Relaxed structures from a DFT study of Zr at the coincidence interface of Rh(111) with Ti-terminated TiN(111)

They can include metastable forms and reference structures, such as a clean host or a free molecule. Learned potentials proposed many of the starting structures, and made any amorphous part.

A periodic cell (N39Rh95Ti52Zr), relaxed in r2SCAN with the first 42 atoms held:
187
Lattice="10.7495 0 0 -5.3747 9.3093 0 5.3747 -3.1031 22.6404" pbc="T T T"
N -0.007 6.211 18.443
N 8.236 -2.382 18.465
N 11.131 -1.672 18.489
N 14.062 -0.972 18.465
N 6.213 -0.243 18.474
N 9.096 0.505 18.489
N 11.999 1.18 18.489
N 4.157 1.887 18.52
N 7.029 2.67 18.52
N 9.928 3.368 18.465
N 2.043 4.051 18.474
N 4.915 4.766 18.52
N 7.847 5.515 18.474
Ti 10.742 0.004 19.644
Ti 12.8 -2.107 19.669
Ti 4.987 -1.451 19.657
Ti 7.885 -0.723 19.669
Ti 2.906 0.68 19.663
Ti 5.868 1.402 19.665
Ti 8.7 2.19 19.663
Ti 11.541 2.843 19.669
Ti 3.639 3.527 19.665
Ti 6.594 4.395 19.665
Ti 9.505 5.058 19.657
Ti 1.61 5.716 19.657
Ti 4.495 6.453 19.663
Rh 3.951 -0.752 21.787
Rh 6.628 -0.761 21.791
Rh 9.431 -0.79 21.755
Rh 12.085 -0.733 21.755
Rh 8.003 1.464 21.804
Rh 10.709 1.537 21.755
Rh 2.626 1.647 21.804
Rh 9.418 3.81 21.787
Rh 1.387 3.95 21.791
Rh 8.087 6.134 21.791
Rh -0.007 6.211 21.763
Rh 5.473 6.212 21.804
Rh 2.733 6.264 21.787
Rh 5.28 1.582 21.918
Rh 6.732 3.795 21.918
Rh 4.089 3.946 21.918
Rh -0.029 1.541 1.419
Rh 8.063 1.535 1.402
Rh 2.661 1.559 1.403
Rh 5.388 1.556 1.407
Rh -1.394 3.874 1.433
Rh 1.3 3.86 1.431
Rh 4.016 3.869 1.399
Rh 6.701 3.902 1.4
Rh 2.708 6.18 1.443
Rh 5.382 6.227 1.408
Rh -2.696 6.258 1.434
Rh 1.381 8.516 1.433
Rh 4.048 8.522 1.421
Rh -4.036 8.565 1.421
Rh -1.336 8.577 1.438
Rh -0.005 6.215 1.473
Rh 1.335 0.789 3.612
Rh 4.03 0.796 3.605
Rh 6.715 0.78 3.605
Rh 9.395 0.774 3.612
Rh -0.023 3.102 3.613
Rh 2.663 3.115 3.576
Rh 5.369 3.107 3.6
Rh 8.056 3.113 3.578
Rh -1.361 5.438 3.618
Rh 1.339 5.425 3.618
Rh 4.036 5.424 3.613
Rh 6.711 5.438 3.61
Rh -2.691 7.782 3.618
Rh 0.002 7.752 3.593
Rh 2.695 7.753 3.619
Rh 5.377 7.764 3.613
Rh 2.69 0.01 5.806
Rh 5.381 0.007 5.782
Rh 8.065 0.014 5.804
Rh 10.745 0.009 5.813
Rh 1.336 2.324 5.793
Rh 4.022 2.331 5.786
Rh 6.717 2.338 5.794
Rh 9.396 2.338 5.796
Rh 2.676 4.642 5.787
Rh -0.014 4.652 5.792
Rh 5.359 4.651 5.806
Rh 8.043 4.665 5.787
Rh -1.349 6.995 5.781
Rh 1.343 6.984 5.781
Rh 4.023 6.983 5.809
Rh 6.703 6.995 5.803
Rh -0.004 6.212 7.933
Rh 4.042 -0.782 7.965
Rh 6.773 -0.792 7.967
Rh 9.412 -0.784 8.013
Rh 12.098 -0.758 8.012
Rh 2.668 1.547 7.998
Rh 8.089 1.567 7.999
Rh 10.735 1.558 8.016
Rh 1.324 3.847 7.97
Rh 4.008 3.887 7.985
Rh 6.702 3.93 7.986
Rh 9.358 3.905 7.975
Rh 2.678 6.172 7.983
Rh 5.353 6.197 8.011
Rh 8.031 6.24 7.975
Zr 5.396 1.56 8.073
Rh 1.28 5.38 10.139
Rh -1.365 5.524 10.139
Rh 0.076 7.75 10.13
Rh -0.105 3.109 10.25
Rh 6.823 0.738 10.335
Rh 9.416 0.743 10.305
Rh 1.317 0.803 10.317
Rh 4.094 0.767 10.328
Rh 2.647 3.057 10.26
Rh 8.022 3.179 10.259
Rh 3.976 5.379 10.275
Rh 6.698 5.508 10.283
Rh 2.739 7.676 10.265
Rh 5.406 7.784 10.301
Rh -2.647 7.85 10.257
Rh 5.373 3.143 10.353
Ti 4.869 -1.392 12.397
Ti 7.837 -0.678 12.415
Ti 10.739 0.004 12.419
Ti 2.84 0.73 12.417
Ti 5.739 1.467 12.421
Ti 8.682 2.116 12.393
Ti 0.86 2.866 12.395
Ti 3.739 3.603 12.422
Ti 6.614 4.267 12.423
Ti 9.513 4.929 12.393
Ti 1.72 5.79 12.398
Ti 4.569 6.473 12.395
Ti 7.41 7.13 12.401
N 0.442 4.553 13.54
N -1.671 6.651 13.542
N 1.204 7.431 13.544
N 9.488 -1.172 13.578
N 12.386 -0.496 13.578
N 4.522 0.25 13.595
N 7.422 0.98 13.6
N 10.351 1.682 13.572
N 2.495 2.391 13.6
N 5.365 3.112 13.626
N 8.263 3.803 13.589
N 3.315 5.27 13.593
N 6.182 5.953 13.602
Ti -0.01 6.212 14.746
Ti 11.143 -1.672 14.796
Ti 3.289 -0.961 14.782
Ti 6.187 -0.226 14.778
Ti 9.089 0.497 14.797
Ti 11.988 1.194 14.798
Ti 4.132 1.908 14.797
Ti 7.022 2.638 14.793
Ti 9.925 3.345 14.775
Ti 2.066 4.065 14.777
Ti 4.945 4.776 14.795
Ti 7.847 5.486 14.779
Ti 2.884 6.938 14.78
N 12.802 -2.153 16.029
N 4.951 -1.431 16.017
N 7.843 -0.701 16.028
N 10.742 0.005 16.034
N 2.89 0.71 16.039
N 8.682 2.163 16.038
N 11.578 2.869 16.028
N 3.713 3.582 16.049
N 6.605 4.303 16.049
N 9.506 5.017 16.016
N 1.644 5.737 16.016
N 4.528 6.451 16.039
N 5.783 1.44 16.05
Ti 6.602 -1.899 17.275
Ti 9.491 -1.181 17.27
Ti 12.395 -0.486 17.27
Ti 4.547 0.236 17.289
Ti 7.445 0.97 17.288
Ti 10.34 1.683 17.269
Ti 2.477 2.377 17.287
Ti 5.368 3.108 17.319
Ti 8.265 3.834 17.288
Ti 0.414 4.543 17.273
Ti 3.29 5.253 17.289
Ti 6.181 5.976 17.287
Ti 9.086 6.679 17.275

A periodic cell (N39Rh95Ti52Zr), relaxed in r2SCAN with the first 42 atoms held:
187
Lattice="10.7495 0 0 -5.3747 9.3093 0 5.3747 -3.1031 22.6404" pbc="T T T"
N -0.007 6.211 18.443
N 8.236 -2.382 18.465
N 11.131 -1.672 18.489
N 14.062 -0.972 18.465
N 6.213 -0.243 18.474
N 9.096 0.505 18.489
N 11.999 1.18 18.489
N 4.157 1.887 18.52
N 7.029 2.67 18.52
N 9.928 3.368 18.465
N 2.043 4.051 18.474
N 4.915 4.766 18.52
N 7.847 5.515 18.474
Ti 10.742 0.004 19.644
Ti 12.8 -2.107 19.669
Ti 4.987 -1.451 19.657
Ti 7.885 -0.723 19.669
Ti 2.906 0.68 19.663
Ti 5.868 1.402 19.665
Ti 8.7 2.19 19.663
Ti 11.541 2.843 19.669
Ti 3.639 3.527 19.665
Ti 6.594 4.395 19.665
Ti 9.505 5.058 19.657
Ti 1.61 5.716 19.657
Ti 4.495 6.453 19.663
Rh 3.951 -0.752 21.787
Rh 6.628 -0.761 21.791
Rh 9.431 -0.79 21.755
Rh 12.085 -0.733 21.755
Rh 8.003 1.464 21.804
Rh 10.709 1.537 21.755
Rh 2.626 1.647 21.804
Rh 9.418 3.81 21.787
Rh 1.387 3.95 21.791
Rh 8.087 6.134 21.791
Rh -0.007 6.211 21.763
Rh 5.473 6.212 21.804
Rh 2.733 6.264 21.787
Rh 5.28 1.582 21.918
Rh 6.732 3.795 21.918
Rh 4.089 3.946 21.918
Rh -0.028 1.54 1.415
Rh 8.065 1.533 1.405
Rh 2.664 1.56 1.41
Rh 5.39 1.553 1.4
Rh -1.387 3.876 1.438
Rh 1.3 3.862 1.433
Rh 4.015 3.867 1.399
Rh 6.704 3.898 1.398
Rh 2.708 6.178 1.445
Rh 5.382 6.227 1.407
Rh -2.69 6.258 1.43
Rh 1.381 8.514 1.437
Rh 4.048 8.522 1.421
Rh -4.034 8.565 1.416
Rh -1.328 8.576 1.439
Rh -0.001 6.213 1.479
Rh 1.338 0.787 3.605
Rh 4.032 0.797 3.606
Rh 6.717 0.779 3.611
Rh 9.4 0.773 3.613
Rh -0.037 3.108 3.585
Rh 2.683 3.105 3.606
Rh 5.387 3.118 3.569
Rh 8.043 3.104 3.607
Rh -1.358 5.438 3.62
Rh 1.345 5.422 3.626
Rh 4.039 5.423 3.613
Rh 6.716 5.439 3.606
Rh -2.688 7.763 3.586
Rh 0.005 7.772 3.625
Rh 2.7 7.751 3.619
Rh 5.381 7.763 3.613
Rh 2.687 0.002 5.787
Rh 5.382 0.017 5.801
Rh 8.075 0.012 5.805
Rh 10.753 0.008 5.813
Rh 1.332 2.322 5.783
Rh 4.035 2.326 5.792
Rh 6.717 2.342 5.793
Rh 9.401 2.338 5.793
Rh -0.014 4.649 5.782
Rh 2.682 4.633 5.802
Rh 5.368 4.654 5.794
Rh 8.046 4.669 5.8
Rh -1.354 6.998 5.781
Rh 1.351 6.982 5.793
Rh 4.034 6.98 5.808
Rh 6.711 6.995 5.793
Rh 0.001 6.209 7.938
Rh 4.093 -0.779 7.969
Rh 6.758 -0.766 7.975
Rh 9.411 -0.79 8.011
Rh 12.075 -0.787 8.005
Rh 5.428 1.559 7.994
Rh 8.055 1.576 8.011
Rh 10.694 1.555 8.008
Rh 1.311 3.871 7.965
Rh 4.04 3.881 7.982
Rh 6.693 3.894 7.993
Rh 9.369 3.903 7.978
Rh 2.687 6.165 7.982
Rh 5.362 6.191 8.013
Rh 8.04 6.242 7.968
Zr 2.697 1.535 8.083
Rh 1.284 5.38 10.146
Rh -1.358 5.528 10.137
Rh 0.094 7.736 10.152
Rh 2.743 7.675 10.249
Rh -2.636 7.866 10.249
Rh 9.404 0.741 10.309
Rh 4.162 0.751 10.331
Rh 6.802 0.767 10.283
Rh -0.088 3.106 10.252
Rh 2.635 3.085 10.337
Rh 5.369 3.105 10.296
Rh 8.036 3.185 10.26
Rh 3.99 5.374 10.275
Rh 6.707 5.509 10.268
Rh 5.402 7.778 10.313
Rh 1.281 0.791 10.353
Ti 4.867 -1.395 12.403
Ti 7.823 -0.671 12.398
Ti 10.733 -0.001 12.429
Ti 2.843 0.741 12.407
Ti 5.756 1.463 12.422
Ti 8.677 2.116 12.39
Ti 0.851 2.859 12.421
Ti 3.76 3.604 12.428
Ti 6.604 4.264 12.401
Ti 9.512 4.924 12.391
Ti 1.716 5.793 12.4
Ti 4.565 6.474 12.398
Ti 7.407 7.133 12.395
N 0.441 4.553 13.544
N -1.673 6.649 13.54
N 1.202 7.431 13.545
N 9.482 -1.171 13.576
N 12.386 -0.497 13.578
N 4.522 0.253 13.59
N 7.423 0.979 13.602
N 10.345 1.68 13.579
N 2.496 2.395 13.608
N 5.367 3.109 13.626
N 8.26 3.805 13.585
N 3.314 5.27 13.592
N 6.181 5.952 13.595
Ti -0.012 6.209 14.746
Ti 11.144 -1.673 14.796
Ti 3.288 -0.959 14.779
Ti 6.185 -0.227 14.78
Ti 9.085 0.497 14.795
Ti 11.991 1.19 14.8
Ti 4.131 1.907 14.797
Ti 7.022 2.642 14.79
Ti 9.923 3.345 14.78
Ti 2.067 4.067 14.779
Ti 4.946 4.778 14.794
Ti 7.843 5.486 14.773
Ti 2.88 6.942 14.779
N 12.802 -2.153 16.026
N 4.95 -1.431 16.017
N 7.843 -0.701 16.029
N 10.74 0.004 16.033
N 2.891 0.71 16.039
N 5.783 1.44 16.049
N 8.681 2.162 16.038
N 11.578 2.869 16.029
N 6.604 4.303 16.048
N 9.503 5.018 16.016
N 1.643 5.738 16.017
N 4.528 6.451 16.038
N 3.714 3.583 16.051
Ti 6.601 -1.899 17.275
Ti 9.491 -1.181 17.269
Ti 12.395 -0.487 17.27
Ti 4.547 0.236 17.291
Ti 7.445 0.97 17.286
Ti 10.339 1.682 17.27
Ti 2.476 2.378 17.287
Ti 5.368 3.108 17.318
Ti 8.264 3.835 17.287
Ti 0.414 4.543 17.275
Ti 3.29 5.254 17.289
Ti 6.181 5.975 17.286
Ti 9.086 6.679 17.273

A periodic cell (N39Rh95Ti52Zr), relaxed in r2SCAN with the first 42 atoms held:
187
Lattice="10.7495 0 0 -5.3747 9.3093 0 5.3747 -3.1031 22.6404" pbc="T T T"
N -0.007 6.211 18.443
N 8.236 -2.382 18.465
N 11.131 -1.672 18.489
N 14.062 -0.972 18.465
N 6.213 -0.243 18.474
N 9.096 0.505 18.489
N 11.999 1.18 18.489
N 4.157 1.887 18.52
N 7.029 2.67 18.52
N 9.928 3.368 18.465
N 2.043 4.051 18.474
N 4.915 4.766 18.52
N 7.847 5.515 18.474
Ti 10.742 0.004 19.644
Ti 12.8 -2.107 19.669
Ti 4.987 -1.451 19.657
Ti 7.885 -0.723 19.669
Ti 2.906 0.68 19.663
Ti 5.868 1.402 19.665
Ti 8.7 2.19 19.663
Ti 11.541 2.843 19.669
Ti 3.639 3.527 19.665
Ti 6.594 4.395 19.665
Ti 9.505 5.058 19.657
Ti 1.61 5.716 19.657
Ti 4.495 6.453 19.663
Rh 3.951 -0.752 21.787
Rh 6.628 -0.761 21.791
Rh 9.431 -0.79 21.755
Rh 12.085 -0.733 21.755
Rh 8.003 1.464 21.804
Rh 10.709 1.537 21.755
Rh 2.626 1.647 21.804
Rh 9.418 3.81 21.787
Rh 1.387 3.95 21.791
Rh 8.087 6.134 21.791
Rh -0.007 6.211 21.763
Rh 5.473 6.212 21.804
Rh 2.733 6.264 21.787
Rh 5.28 1.582 21.918
Rh 6.732 3.795 21.918
Rh 4.089 3.946 21.918
Rh -0.03 1.543 1.414
Rh 8.065 1.534 1.401
Rh 2.662 1.557 1.401
Rh 5.39 1.552 1.398
Rh -1.389 3.876 1.444
Rh 1.296 3.859 1.437
Rh 4.017 3.865 1.399
Rh 6.708 3.899 1.403
Rh 2.706 6.175 1.439
Rh 5.386 6.224 1.403
Rh -2.69 6.253 1.436
Rh 1.379 8.51 1.431
Rh 4.049 8.519 1.422
Rh -4.034 8.56 1.416
Rh -1.332 8.57 1.443
Rh -0.006 6.208 1.48
Rh 1.352 0.793 3.578
Rh 4.031 0.79 3.609
Rh 6.701 0.782 3.576
Rh 9.398 0.767 3.603
Rh -0.02 3.093 3.617
Rh 2.683 3.1 3.607
Rh 5.372 3.1 3.6
Rh 8.044 3.096 3.612
Rh -1.358 5.432 3.624
Rh 1.345 5.42 3.625
Rh 4.041 5.399 3.576
Rh 6.713 5.434 3.611
Rh 2.7 7.745 3.611
Rh -2.691 7.774 3.618
Rh 0.007 7.764 3.626
Rh 5.38 7.757 3.607
Rh 2.684 0.003 5.795
Rh 5.388 0.008 5.79
Rh 8.064 0.004 5.779
Rh 10.75 0.002 5.789
Rh 1.34 2.306 5.793
Rh 4.032 2.317 5.805
Rh 6.715 2.326 5.793
Rh 9.399 2.317 5.807
Rh -0.007 4.642 5.79
Rh 2.69 4.634 5.788
Rh 5.361 4.65 5.795
Rh 8.042 4.659 5.798
Rh -1.35 6.993 5.792
Rh 1.36 6.978 5.795
Rh 4.029 6.969 5.79
Rh 6.697 6.993 5.808
Rh 0.001 6.197 7.936
Rh 4.068 -0.758 7.979
Rh 6.729 -0.78 7.964
Rh 12.132 -0.769 8.013
Rh 2.702 1.539 8.004
Rh 5.397 1.556 7.994
Rh 8.042 1.593 8.008
Rh 10.743 1.578 8.005
Rh 1.333 3.84 7.973
Rh 4.029 3.849 7.994
Rh 6.699 3.882 7.997
Rh 9.367 3.893 7.976
Rh 2.67 6.13 7.979
Rh 5.378 6.157 8.007
Rh 8.042 6.23 7.968
Zr 9.417 -0.792 8.069
Rh -1.358 5.497 10.129
Rh 0.077 7.712 10.143
Rh 1.282 5.354 10.158
Rh 6.794 0.73 10.266
Rh 1.3 0.777 10.298
Rh 4.114 0.75 10.264
Rh 2.636 3.039 10.264
Rh -0.102 3.1 10.257
Rh 5.379 3.093 10.29
Rh 8.031 3.16 10.279
Rh 3.998 5.368 10.264
Rh 6.719 5.485 10.275
Rh 2.703 7.626 10.321
Rh -2.628 7.833 10.26
Rh 9.399 0.763 10.351
Rh 5.456 7.743 10.37
Ti 4.87 -1.388 12.396
Ti 7.836 -0.656 12.426
Ti 10.74 0.001 12.435
Ti 2.85 0.735 12.385
Ti 5.75 1.462 12.4
Ti 8.685 2.129 12.414
Ti 0.863 2.869 12.4
Ti 3.749 3.604 12.399
Ti 6.601 4.264 12.407
Ti 9.51 4.933 12.396
Ti 1.706 5.79 12.417
Ti 4.551 6.47 12.416
Ti 7.409 7.13 12.411
N 0.439 4.553 13.545
N -1.671 6.654 13.542
N 1.202 7.436 13.546
N 9.485 -1.169 13.587
N 12.39 -0.494 13.576
N 4.521 0.257 13.585
N 7.421 0.989 13.604
N 10.355 1.686 13.578
N 2.498 2.394 13.595
N 5.364 3.108 13.617
N 8.259 3.808 13.591
N 3.31 5.266 13.592
N 6.178 5.952 13.599
Ti -0.013 6.216 14.749
Ti 11.144 -1.673 14.8
Ti 3.289 -0.957 14.776
Ti 6.184 -0.223 14.778
Ti 9.09 0.5 14.804
Ti 11.994 1.194 14.795
Ti 4.131 1.91 14.785
Ti 7.019 2.641 14.792
Ti 9.931 3.349 14.78
Ti 2.069 4.066 14.775
Ti 4.942 4.776 14.791
Ti 7.841 5.485 14.778
Ti 2.878 6.942 14.786
N 12.803 -2.151 16.028
N 4.95 -1.428 16.018
N 7.842 -0.699 16.031
N 10.743 0.006 16.035
N 2.892 0.712 16.036
N 5.781 1.442 16.048
N 8.681 2.166 16.039
N 11.58 2.869 16.028
N 3.713 3.581 16.048
N 6.602 4.304 16.049
N 9.504 5.019 16.018
N 1.642 5.737 16.018
N 4.528 6.451 16.039
Ti 6.601 -1.898 17.276
Ti 9.491 -1.18 17.27
Ti 12.395 -0.485 17.27
Ti 4.547 0.236 17.287
Ti 7.444 0.971 17.288
Ti 10.34 1.683 17.271
Ti 2.476 2.379 17.285
Ti 5.368 3.108 17.316
Ti 8.265 3.835 17.288
Ti 0.414 4.544 17.275
Ti 3.29 5.253 17.29
Ti 6.182 5.976 17.287
Ti 9.085 6.68 17.274

A periodic cell (N39Rh95Ti52Zr), relaxed in r2SCAN with the first 42 atoms held:
187
Lattice="10.7495 0 0 -5.3747 9.3093 0 5.3747 -3.1031 22.6404" pbc="T T T"
N -0.007 6.211 18.443
N 8.236 -2.382 18.465
N 11.131 -1.672 18.489
N 14.062 -0.972 18.465
N 6.213 -0.243 18.474
N 9.096 0.505 18.489
N 11.999 1.18 18.489
N 4.157 1.887 18.52
N 7.029 2.67 18.52
N 9.928 3.368 18.465
N 2.043 4.051 18.474
N 4.915 4.766 18.52
N 7.847 5.515 18.474
Ti 10.742 0.004 19.644
Ti 12.8 -2.107 19.669
Ti 4.987 -1.451 19.657
Ti 7.885 -0.723 19.669
Ti 2.906 0.68 19.663
Ti 5.868 1.402 19.665
Ti 8.7 2.19 19.663
Ti 11.541 2.843 19.669
Ti 3.639 3.527 19.665
Ti 6.594 4.395 19.665
Ti 9.505 5.058 19.657
Ti 1.61 5.716 19.657
Ti 4.495 6.453 19.663
Rh 3.951 -0.752 21.787
Rh 6.628 -0.761 21.791
Rh 9.431 -0.79 21.755
Rh 12.085 -0.733 21.755
Rh 8.003 1.464 21.804
Rh 10.709 1.537 21.755
Rh 2.626 1.647 21.804
Rh 9.418 3.81 21.787
Rh 1.387 3.95 21.791
Rh 8.087 6.134 21.791
Rh -0.007 6.211 21.763
Rh 5.473 6.212 21.804
Rh 2.733 6.264 21.787
Rh 5.28 1.582 21.918
Rh 6.732 3.795 21.918
Rh 4.089 3.946 21.918
Rh -0.02 1.544 1.414
Rh 8.07 1.532 1.398
Rh 2.672 1.563 1.403
Rh 5.394 1.557 1.398
Rh -1.382 3.878 1.438
Rh 1.308 3.862 1.437
Rh 4.023 3.868 1.404
Rh 6.709 3.901 1.403
Rh 2.715 6.177 1.444
Rh 5.39 6.225 1.408
Rh -2.687 6.256 1.43
Rh 1.387 8.511 1.433
Rh 4.057 8.519 1.419
Rh -4.026 8.563 1.415
Rh -1.324 8.576 1.444
Rh 0.004 6.211 1.475
Rh 1.333 0.797 3.577
Rh 4.045 0.793 3.606
Rh 6.746 0.788 3.573
Rh 9.41 0.772 3.609
Rh -0.01 3.1 3.614
Rh 2.694 3.103 3.61
Rh 5.382 3.105 3.605
Rh 8.055 3.102 3.609
Rh -1.35 5.418 3.591
Rh 1.353 5.426 3.624
Rh 4.05 5.424 3.612
Rh 6.725 5.439 3.609
Rh -2.676 7.78 3.608
Rh 0.017 7.772 3.619
Rh 2.709 7.752 3.618
Rh 5.393 7.763 3.611
Rh 2.694 0.007 5.784
Rh 5.403 0.011 5.792
Rh 8.085 0.013 5.794
Rh 10.764 0.007 5.799
Rh 1.35 2.314 5.791
Rh 4.045 2.315 5.808
Rh 6.735 2.333 5.795
Rh 9.415 2.333 5.805
Rh 2.696 4.639 5.799
Rh 0 4.653 5.781
Rh 5.381 4.656 5.804
Rh 8.064 4.667 5.787
Rh -1.333 6.988 5.773
Rh 1.363 6.989 5.793
Rh 4.047 6.986 5.806
Rh 6.728 6.998 5.804
Rh 0.047 6.188 7.935
Zr 4.083 -0.764 8.043
Rh 6.81 -0.766 7.97
Rh 9.435 -0.785 8.014
Rh 12.087 -0.763 8.003
Rh 2.709 1.57 8.003
Rh 5.427 1.593 7.991
Rh 8.072 1.575 8.004
Rh 10.751 1.555 8.009
Rh 1.343 3.844 7.969
Rh 4.046 3.853 7.994
Rh 6.717 3.897 7.999
Rh 9.386 3.907 7.972
Rh 2.713 6.168 7.976
Rh 5.383 6.195 8.01
Rh 8.038 6.21 7.964
Rh 1.333 5.367 10.136
Rh -1.319 5.537 10.131
Rh -0.071 3.113 10.243
Rh 0.18 7.718 10.233
Rh 9.437 0.745 10.298
Rh 1.356 0.793 10.298
Rh 4.142 0.805 10.337
Rh 6.814 0.775 10.265
Rh 2.661 3.062 10.271
Rh 5.404 3.115 10.304
Rh 8.061 3.196 10.26
Rh 4.027 5.375 10.256
Rh 6.739 5.514 10.284
Rh 2.795 7.671 10.254
Rh -2.608 7.846 10.316
Rh 5.442 7.78 10.316
Ti 4.84 -1.381 12.426
Ti 7.813 -0.674 12.396
Ti 10.728 0.001 12.417
Ti 2.835 0.726 12.422
Ti 5.752 1.459 12.419
Ti 8.674 2.113 12.384
Ti 0.859 2.864 12.396
Ti 3.748 3.606 12.404
Ti 6.599 4.262 12.408
Ti 9.495 4.928 12.39
Ti 1.701 5.792 12.4
Ti 4.554 6.474 12.398
Ti 7.389 7.13 12.421
N 0.431 4.552 13.535
N 1.191 7.431 13.548
N 9.474 -1.17 13.571
N 12.375 -0.493 13.583
N 4.514 0.26 13.606
N 7.416 0.979 13.599
N 10.345 1.682 13.569
N 2.494 2.396 13.598
N 5.361 3.107 13.622
N 8.254 3.801 13.587
N 3.305 5.27 13.583
N 6.172 5.95 13.602
N -1.685 6.644 13.552
Ti -0.02 6.209 14.749
Ti 11.134 -1.67 14.798
Ti 3.281 -0.961 14.79
Ti 6.181 -0.227 14.781
Ti 9.081 0.497 14.79
Ti 11.983 1.193 14.799
Ti 4.127 1.91 14.796
Ti 7.019 2.639 14.791
Ti 9.921 3.344 14.771
Ti 2.062 4.067 14.771
Ti 4.938 4.777 14.789
Ti 7.835 5.481 14.783
Ti 2.876 6.942 14.78
N 12.796 -2.154 16.031
N 4.947 -1.431 16.021
N 7.84 -0.701 16.028
N 10.736 0.006 16.033
N 2.886 0.713 16.041
N 5.78 1.441 16.05
N 8.678 2.162 16.036
N 11.575 2.87 16.026
N 3.709 3.584 16.048
N 6.598 4.3 16.049
N 9.5 5.015 16.016
N 1.64 5.737 16.015
N 4.523 6.45 16.037
Ti 6.599 -1.899 17.276
Ti 9.488 -1.181 17.268
Ti 12.393 -0.486 17.271
Ti 4.545 0.236 17.291
Ti 7.444 0.969 17.286
Ti 10.337 1.682 17.268
Ti 2.474 2.379 17.287
Ti 5.367 3.109 17.318
Ti 8.264 3.834 17.288
Ti 0.413 4.542 17.273
Ti 3.288 5.253 17.288
Ti 6.178 5.975 17.286
Ti 9.084 6.679 17.276
